Computed values

Within r²SCAN, LuTi on amorphous HfO2 (remark: a learned potential made the glass; this method failed a lab check: effective work function on HfO₂) is found to have an effective work function of 3.30 eV.
Fm-3m CdF2(111) on P63/mmc BN(0001) was studied in r²SCAN+rVV10, where its work of separation equals 0.342 J/m², its shortest distance across equals 2.88 Å and its interface dipole equals 0.429 eV.